Simulation summary

MnNiP2O7 (C2), 300 K / r2SCAN+U / lattice thermal conductivity along [010]: 1.7 W/mK / κ_L along c: 1.9 W/mK
NpNCl (R-3m) / r2SCAN+rVV10 / total magnetic moment per atom: 1.0 μ_B/atom
AgYCa2 (P4mm) / r2SCAN / shear modulus G: 15.3 GPa / universal anisotropic index: 1.1
Ir5Co3 (C2/c) / r2SCAN + spin-orbit coupling / MAE per unit volume: 0.92 MJ/m³ / E_MCA: 0.20 meV per magnetic atom / anisotropy field: 2.8 T / magnetic hardness parameter: 1.28 / upper limit of the energy product: 141 kJ/m³
AuKCsP (P21/m) / r2SCAN+rVV10 / electric field gradient V_zz at Au: -59.9 ×10²¹ V/m² / EFG asymmetry (Au): 0.06 / magnitude of C_Q(Au): 792 MHz / highest pure quadrupole resonance frequency of gold: 396 MHz
Ti6Mn5Ru (Immm) / r2SCAN + spin-orbit coupling / MAE per unit volume: 0.028 MJ/m³ / E_MCA: 0.0058 meV per magnetic atom
SrO2 (I4/mmm), n-type conduction / HSE06 + spin-orbit coupling / maximum power factor per unit relaxation time (PF/τ) at 300 K: 4.1 ×10¹⁰ W/(m K² s) / maximum power factor per unit relaxation time (PF/τ) at 900 K: 38 ×10¹⁰ W/(m K² s)
AuLa6Te2 (P-62m), 197Au Mössbauer spectroscopy / r2SCAN+rVV10 / Au quadrupole splitting: 2.50 mm/s / electric field gradient V_zz at Au: 23.5 ×10²¹ V/m² / EFG asymmetry (Au): 0.06
Ir4Ba3Ge16 (I4/mmm) / r2SCAN / electric field gradient V_zz at Ir: 10.6 ×10²¹ V/m² / EFG asymmetry (Ir): 0.54 / magnitude of C_Q(Ir): 209 MHz / highest pure quadrupole resonance frequency of iridium: 110 MHz
Al2IrBa (R-3m), 193Ir Mössbauer spectroscopy / r2SCAN / Ir quadrupole splitting: 2.36 mm/s / electric field gradient V_zz at Ir: 15.3 ×10²¹ V/m² / EFG asymmetry (Ir): 0.00
Ag2P3O9 (P63/mcm) / r2SCAN / spin stiffness D: 457 meV Å² / exchange stiffness parameter: 0.99 pJ/m
RhY3N (Cmcm) / r2SCAN / plasma frequency ω_p: 1.47 eV / RMS Fermi velocity: 2.13 ×10⁵ m/s / ρ_0 × λ: 55.0 ×10⁻¹⁶ Ω m² / minimum plasma frequency: 0.55 eV / max. plasma freq.: 2.29 eV / resistivity scaling figure of merit ρλ for the best axis: 25.6 ×10⁻¹⁶ Ω m²
Mo2WSe2S4 (P3m1), n-type conduction / HSE06 + spin-orbit coupling / (PF/τ)_max (300 K, abs(S) ≥ 100 μV/K): 5.7 ×10¹⁰ W/(m K² s) / (PF/τ)_max (600 K, abs(S) ≥ 100 μV/K): 11 ×10¹⁰ W/(m K² s) / (PF/τ)_max (900 K, abs(S) ≥ 100 μV/K): 20 ×10¹⁰ W/(m K² s)
Sr2VN3 (C2/c), interstitial H / DD-RSH-CAM / donor level (+/0) below E_c: 0.90 eV / acceptor level (0/−) below E_c: 0.38 eV
InFeTi2 (P4/mmm) / r2SCAN + spin-orbit coupling / MAE per unit volume: -0.036 MJ/m³ / E_MCA: -0.015 meV per magnetic atom
Au2Mg5 (Ibam) / r2SCAN / electric field gradient V_zz at Au: -6.88 ×10²¹ V/m² / EFG asymmetry (Au): 0.05 / magnitude of C_Q(Au): 91.0 MHz / highest pure quadrupole resonance frequency of gold: 45.5 MHz